Calculations on UCr$_4$C$_4$ (space group I4/m) with r2SCAN yield a K$_0$ of 188 GPa. Calculations on titanium(II) telluride (space group P6$_3$/mmc) with r2SCAN yield a K$_0$ of 59 GPa. Calculations on CuC$_6$O$_4$N$_8$H$_4$ (space group P$\bar{1}$) with r2SCAN+rVV10 yield a K$_0$ of 26 GPa. With r2SCAN, we obtain for LaMgCuP2 (space group P3m1) a K$_0$ of 80 GPa.